Simulation summary

Sc6Ge2SbS3 in C2/m, no. 12
functional: r2SCAN
unscreened Drude plasma energy: 3.27 eV
unscreened plasma energy (minimum over polarisation directions): 3.08 eV
first (lowest) plasmon energy: 17.53 eV
αs (opaque sample): 57 %
T_lum (film thickness 10 nm): 33 %
hyperbolic bandwidth: 0.00 eV

CuZrSiP in P4/nmm, no. 129
functional: r2SCAN
unscreened Drude plasma energy: 3.26 eV
unscreened plasma energy (minimum over polarisation directions): 2.20 eV
first (lowest) plasmon energy: 18.91 eV
αs (opaque sample): 49 %
T_lum (film thickness 10 nm): 24 %
hyperbolic bandwidth: 0.00 eV

PdNi3Ti4 in R-3m, no. 166
functional: r2SCAN
unscreened Drude plasma energy: 3.49 eV
first (lowest) plasmon energy: 14.42 eV
αs (opaque sample): 42 %
T_lum (film thickness 10 nm): 31 %
hyperbolic bandwidth: 0.00 eV
mean interband ε″ (800–2500 nm): 40

BaAu3Si in R3m
functional: r2SCAN
unscreened Drude plasma energy: 4.73 eV
unscreened plasma energy (minimum over polarisation directions): 4.63 eV
first (lowest) plasmon energy: 11.07 eV
LSPR quality factor −ε′/ε″ (λ = 633 nm): 0.45
αs (opaque sample): 46 %
T_lum (film thickness 10 nm): 44 %

Sc2NiN2 in I4/mmm, no. 139
functional: r2SCAN
unscreened Drude plasma energy: 2.45 eV
unscreened plasma energy (minimum over polarisation directions): 1.61 eV
first (lowest) plasmon energy: 12.59 eV
αs (opaque sample): 58 %
T_lum (film thickness 10 nm): 54 %
hyperbolic bandwidth: 0.00 eV

NiCoNb4 in P4/mcc, no. 124
functional: r2SCAN
unscreened Drude plasma energy: 3.36 eV
first (lowest) plasmon energy: 10.00 eV
LSPR quality factor −ε′/ε″ (λ = 633 nm): 0.16
αs (opaque sample): 35 %
T_lum (film thickness 10 nm): 16 %
hyperbolic bandwidth: 0.00 eV

Au2Cu3Si in Cm, no. 8
functional: r2SCAN
unscreened Drude plasma energy: 6.57 eV
unscreened plasma energy (minimum over polarisation directions): 5.93 eV
first (lowest) plasmon energy: 12.71 eV
LSPR quality factor −ε′/ε″ (λ = 633 nm): 0.77
αs (opaque sample): 30 %
T_lum (film thickness 10 nm): 28 %

BiSn3Pt4Sr2 in P-4m2, no. 115
functional: r2SCAN
unscreened Drude plasma energy: 4.37 eV
unscreened plasma energy (minimum over polarisation directions): 2.39 eV
first (lowest) plasmon energy: 11.73 eV
LSPR quality factor −ε′/ε″ (λ = 633 nm): 0.65
αs (opaque sample): 36 %
T_lum (film thickness 10 nm): 37 %

CuMgBa in I4/mmm, no. 139
functional: r2SCAN
unscreened Drude plasma energy: 3.83 eV
unscreened plasma energy (minimum over polarisation directions): 3.00 eV
first (lowest) plasmon energy: 8.46 eV
LSPR quality factor −ε′/ε″ (λ = 633 nm): 1.2
αs (opaque sample): 32 %
T_lum (film thickness 10 nm): 43 %

Y6Sb2Te3S in C2/m
functional: r2SCAN+rVV10
unscreened Drude plasma energy: 2.46 eV
unscreened plasma energy (minimum over polarisation directions): 1.80 eV
first (lowest) plasmon energy: 15.74 eV
αs (opaque sample): 58 %
T_lum (film thickness 10 nm): 56 %
hyperbolic bandwidth: 0.00 eV

In3PdY3Si2 in P-62m, no. 189
functional: r2SCAN
unscreened Drude plasma energy: 3.21 eV
unscreened plasma energy (minimum over polarisation directions): 2.77 eV
first (lowest) plasmon energy: 13.57 eV
αs (opaque sample): 47 %
T_lum (film thickness 10 nm): 22 %
hyperbolic bandwidth: 0.00 eV

Pt4La3As4 in Immm, no. 71
functional: r2SCAN
unscreened Drude plasma energy: 2.76 eV
unscreened plasma energy (minimum over polarisation directions): 2.35 eV
first (lowest) plasmon energy: 13.07 eV
αs (opaque sample): 53 %
T_lum (film thickness 10 nm): 35 %
hyperbolic bandwidth: 0.00 eV

In3RhMgCa in Pmma, no. 51
functional: r2SCAN
unscreened Drude plasma energy: 3.89 eV
unscreened plasma energy (minimum over polarisation directions): 3.18 eV
first (lowest) plasmon energy: 12.41 eV
LSPR quality factor −ε′/ε″ (λ = 633 nm): 0.02
αs (opaque sample): 41 %
T_lum (film thickness 10 nm): 18 %

AlAuCu6 in P-6m2, no. 187
functional: r2SCAN
unscreened Drude plasma energy: 6.85 eV
unscreened plasma energy (minimum over polarisation directions): 6.41 eV
first (lowest) plasmon energy: 11.37 eV
LSPR quality factor −ε′/ε″ (λ = 633 nm): 1.5
αs (opaque sample): 23 %
T_lum (film thickness 10 nm): 34 %

Ir2Rh4W in C2/m, no. 12
functional: r2SCAN
unscreened Drude plasma energy: 5.01 eV
unscreened plasma energy (minimum over polarisation directions): 4.60 eV
LSPR quality factor −ε′/ε″ (λ = 633 nm): 0.53
αs (opaque sample): 24 %
T_lum (film thickness 10 nm): 10 %
hyperbolic bandwidth: 0.00 eV

AuMgSc2 in P4/mmm, no. 123
functional: r2SCAN
unscreened Drude plasma energy: 4.22 eV
unscreened plasma energy (minimum over polarisation directions): 3.32 eV
first (lowest) plasmon energy: 12.03 eV
LSPR quality factor −ε′/ε″ (λ = 633 nm): 0.28
αs (opaque sample): 44 %
T_lum (film thickness 10 nm): 36 %

Hf4ZnC2Bi in P-6m2, no. 187
functional: r2SCAN
unscreened Drude plasma energy: 4.26 eV
unscreened plasma energy (minimum over polarisation directions): 2.20 eV
first (lowest) plasmon energy: 17.74 eV
LSPR quality factor −ε′/ε″ (λ = 633 nm): 0.42
αs (opaque sample): 41 %
T_lum (film thickness 10 nm): 33 %

Al2In3La2 in C2/m, no. 12
functional: r2SCAN
unscreened Drude plasma energy: 3.54 eV
unscreened plasma energy (minimum over polarisation directions): 2.43 eV
first (lowest) plasmon energy: 12.11 eV
LSPR quality factor −ε′/ε″ (λ = 633 nm): 0.05
αs (opaque sample): 39 %
T_lum (film thickness 10 nm): 17 %

Al8Au4CaSi in I4/mmm, no. 139
functional: r2SCAN
unscreened Drude plasma energy: 4.43 eV
unscreened plasma energy (minimum over polarisation directions): 3.05 eV
first (lowest) plasmon energy: 15.32 eV
αs (opaque sample): 38 %
T_lum (film thickness 10 nm): 43 %
hyperbolic bandwidth: 0.00 eV

Ir3MnZr4 in I4/mmm, no. 139
functional: r2SCAN
unscreened Drude plasma energy: 3.96 eV
unscreened plasma energy (minimum over polarisation directions): 3.54 eV
first (lowest) plasmon energy: 13.92 eV
LSPR quality factor −ε′/ε″ (λ = 633 nm): 0.27
αs (opaque sample): 39 %
T_lum (film thickness 10 nm): 28 %

Rh2FeCr in Pmmm, no. 47
functional: r2SCAN
unscreened Drude plasma energy: 3.94 eV
first (lowest) plasmon energy: 10.40 eV
LSPR quality factor −ε′/ε″ (λ = 633 nm): 0.16
αs (opaque sample): 33 %
T_lum (film thickness 10 nm): 11 %
hyperbolic bandwidth: 0.00 eV

W13Ta3 in Amm2, no. 38
functional: r2SCAN
unscreened Drude plasma energy: 6.16 eV
unscreened plasma energy (minimum over polarisation directions): 6.09 eV
LSPR quality factor −ε′/ε″ (λ = 633 nm): 0.04
αs (opaque sample): 38 %
T_lum (film thickness 10 nm): 19 %
hyperbolic bandwidth: 0.00 eV

Zn5Ir in Cmmm, no. 65
functional: r2SCAN
unscreened Drude plasma energy: 6.40 eV
unscreened plasma energy (minimum over polarisation directions): 5.73 eV
first (lowest) plasmon energy: 15.07 eV
LSPR quality factor −ε′/ε″ (λ = 633 nm): 0.21
αs (opaque sample): 34 %
T_lum (film thickness 10 nm): 25 %

Co7Mo6 μ phase
functional: r2SCAN
unscreened Drude plasma energy: 2.77 eV
unscreened plasma energy (minimum over polarisation directions): 2.60 eV
first (lowest) plasmon energy: 10.16 eV
LSPR quality factor −ε′/ε″ (λ = 633 nm): 0.25
αs (opaque sample): 33 %
T_lum (film thickness 10 nm): 16 %

GaZn2Rh5Y2 in P4/mbm, no. 127
functional: r2SCAN
unscreened Drude plasma energy: 3.96 eV
unscreened plasma energy (minimum over polarisation directions): 3.18 eV
first (lowest) plasmon energy: 12.24 eV
LSPR quality factor −ε′/ε″ (λ = 633 nm): 0.25
αs (opaque sample): 41 %
T_lum (film thickness 10 nm): 30 %

BaSr2Au4 in I-42d
functional: r2SCAN
unscreened Drude plasma energy: 2.45 eV
first (lowest) plasmon energy: 9.05 eV
αs (opaque sample): 51 %
T_lum (film thickness 10 nm): 58 %
hyperbolic bandwidth: 0.00 eV
mean interband ε″ (800–2500 nm): 25

Ca4BiAs2 in I-42d
functional: r2SCAN+rVV10
unscreened Drude plasma energy: 1.90 eV
first (lowest) plasmon energy: 13.54 eV
αs (opaque sample): 68 %
T_lum (film thickness 10 nm): 69 %
hyperbolic bandwidth: 0.00 eV
mean interband ε″ (800–2500 nm): 11

AuPd8P2 in C2/m, no. 12
functional: r2SCAN
unscreened Drude plasma energy: 4.02 eV
unscreened plasma energy (minimum over polarisation directions): 3.70 eV
LSPR quality factor −ε′/ε″ (λ = 633 nm): 0.23
αs (opaque sample): 39 %
T_lum (film thickness 10 nm): 27 %
hyperbolic bandwidth: 0.00 eV

Sc6CuS4 in Cmcm, no. 63
functional: r2SCAN
unscreened Drude plasma energy: 2.49 eV
unscreened plasma energy (minimum over polarisation directions): 1.87 eV
first (lowest) plasmon energy: 12.39 eV
LSPR quality factor −ε′/ε″ (λ = 633 nm): 0.53
αs (opaque sample): 45 %
T_lum (film thickness 10 nm): 49 %

AuPtHf6 in Pm-3, no. 200
functional: r2SCAN
unscreened Drude plasma energy: 3.73 eV
first (lowest) plasmon energy: 15.94 eV
LSPR quality factor −ε′/ε″ (λ = 633 nm): 0.19
αs (opaque sample): 36 %
T_lum (film thickness 10 nm): 16 %
mean interband ε″ (800–2500 nm): 38

RhNi2Se2 in P-1, no. 2
functional: r2SCAN
unscreened Drude plasma energy: 3.00 eV
unscreened plasma energy (minimum over polarisation directions): 2.58 eV
first (lowest) plasmon energy: 20.68 eV
LSPR quality factor −ε′/ε″ (λ = 633 nm): 0.32
αs (opaque sample): 37 %
T_lum (film thickness 10 nm): 24 %

Mo5W6Ta in Immm, no. 71
functional: r2SCAN
unscreened Drude plasma energy: 6.24 eV
unscreened plasma energy (minimum over polarisation directions): 5.94 eV
first (lowest) plasmon energy: 15.51 eV
αs (opaque sample): 36 %
T_lum (film thickness 10 nm): 17 %
hyperbolic bandwidth: 0.00 eV